First-principles data

When the (001) surface of Pd (space group Fm-3m) (9.7 Å film) is calculated with WC, the mean density of states in a window of roughly ±0.2 eV centred on EF is 2.075 states/eV per atom. When NiPtSi₂ (space group P4mm) is calculated with PBEsol, the mean density of states in a window of roughly ±0.2 eV centred on EF is 0.254 states/eV per atom and the mean Fermi speed is 5.727 10⁵ m/s. When C54 Si₂Ti(001) surface (slab thickness = 6.4 Å) is calculated with LDA, the mean density of states in a window of roughly ±0.2 eV centred on EF is 0.867 states/eV per atom. When BNi(001) surface (space group Cmcm) (slab thickness = 5.9 Å) is calculated with r²SCAN, the mean density of states in a window of roughly ±0.2 eV centred on EF is 0.299 states/eV per atom.